First-principles data

Within GGA-PBEsol, a neutral Sb vacancy defect (site 2 of 6) in monoclinic In3GaAl2Sb6 in #8 (36-atom supercell) is found to have a mean outward shift of the defect site's first shell of neighbours of -0.717 Å and a largest shift of a host atom of 2.873 Å. Within r²SCAN, a neutral Hf-on-Ba antisite (site 2 of 2) in Ba3HfPb2O9 in P4/mmm (30-atom cell) is found to have a mean outward shift of the defect site's first shell of neighbours of -0.327 Å and a largest shift of a host atom of 0.501 Å.